Computed values

Within r²SCAN, one helium atom introduced into the amorphous Ti37Al27C36 structure (averaged over supercells, rate-determining saddle of the easiest path percolating through the periodic cell) (remark: a learned potential made the glass) is found to have a minimum He–host separation of 1.92 angstrom and a Nc of He of 4.